r²SCAN gives In$_{2}$SiTe$_{6}$ (No. 15) a volume of 40 Å³ per atom. r²SCAN gives MgRuO$_{4}$ (No. 63) a volume of 13 Å³ per atom. HSEsol gives BaCdS$_{2}$ (No. 62) a calculated band gap of 2.8 eV. r²SCAN gives La$_{2}$Ir$_{2}$In (No. 15) a shear modulus of 21 GPa and a Young's modulus of 58 GPa. r2SCAN+rVV10 predicts that 6R-CaGe2 (R-3m) has a bulk modulus of 59 GPa. r²SCAN predicts that Sm$_{3}$Co$_{2}$Ge$_{3}$ (No. 63) has a bulk modulus of 89 GPa. r2SCAN+rVV10 gives LiY$_{3}$Te$_{4}$ (No. 139) a bulk modulus of 58 GPa. r2SCAN+U predicts that SrNi$_{2}$V$_{2}$O$_{8}$(101) surface (No. 110) has a surface energy of 0.9 J/m². r²SCAN predicts that Ta$_{24}$W$_{7}$Fe (No. 225) has a calculated band gap of 0.0 eV. HSE06 gives Cu4CdZnSn2S8 (P-42m) a calculated band gap of 1.1 eV. r²SCAN predicts that Ho$_{2}$TeS$_{2}$ (No. 71) has an energy of formation of -2.2 eV per atom. r²SCAN predicts that the (110) surface of In3AsS2 (Immm) has a work function of 4.1 eV. r²SCAN gives Ti2ZnN (Cmcm) a volume of 13 Å³ per atom. r²SCAN predicts that HfNi$_{6}$Ge$_{4}$(10$\bar{1}$1) surface (No. 187) (no spin) has a surface energy of 1.6 J/m². r²SCAN predicts that LaMnN$_{2}$ (No. 59) has a volume of 13 Å³ per atom. r2SCAN+rVV10 predicts that Ca5ZnO6 (C2/m) has a bulk modulus of 128 GPa. r²SCAN gives AcGe$_{2}$ (No. 141) a shear modulus of 20 GPa and a Young's modulus of 55 GPa. r²SCAN gives BeHgGe$_{2}$P$_{4}$(100) surface (No. 82) an ionization potential of 5.3 eV. HSE06 predicts that La$_{2}$Mn$_{6}$Rh$_{7}$SbO$_{24}$ (No. 2) (remark: the magnetic order is undecided) has a net moment of 0.1 μB per atom. r2SCAN+U gives BaRu$_{2}$O$_{8}$ (No. 12) a bulk modulus of 31 GPa. r2SCAN+D4 predicts that BiAsSe$_{3}$ (No. 62) has an energy of formation of -0.3 eV per atom. r2SCAN+rVV10 gives zinc-blende BP a density of 2.98 g/cm³, an energy above competing phases of -305 meV/atom and a cohesive energy of 5.42 eV/atom. In experiments on it, the density is 2.97 g/cm³ (cubic, theoretical density) and the cohesive energy is 5.2 eV per atom (zincblende). r²SCAN predicts that Y$_{3}$Tl(100) surface (No. 221) has an adsorption energy of whole NH3 in r2SCAN of -0.97 eV. PBEsol gives HoTcAl (No. 74) an energy of formation of -0.4 eV per atom. r2SCAN+rVV10 predicts that Ag$_{2}$SiSeS$_{2}$ (No. 36) has a bulk modulus of 56 GPa. HSE06, as a correction to r2SCAN+rVV10 predicts that the (110) surface of NaGe2N3 (Cmc21) has an ionisation energy by HSE06 of 5.61 eV and an electron affinity by HSE06 at the most stable face of 1.54 eV. r²SCAN gives LN-type ZnTiO$_{3}$ an electron self-trapping energy of 0.46 eV and a depth of the self-trapped electron's level of 1.22 eV. r²SCAN gives Fe$_{5}$Sn$_{7}$ (No. 107) a net moment of 0.0 μB per atom. r²SCAN gives Na$_{8}$Tl$_{7}$Ni$_{8}$ScF$_{48}$(0001) surface (No. 149) a surface energy of 0.3 J/m². r2SCAN+rVV10 gives ordered Hg$_{0.2}$Cd$_{0.8}$Se (No. 156) a calculated band gap of 0.5 eV. r²SCAN gives Ho$_{2}$AlSi$_{2}$(121) surface (No. 71) an adsorption energy of whole N2 in r2SCAN of -0.75 eV. r²SCAN predicts that CuSbSe (Pnma) has a density of 5.90 g/cm³, an energy above competing phases of 0 meV/atom, a cohesive energy of 3.16 eV/atom and a states at Fermi level of 0.02 per eV per atom.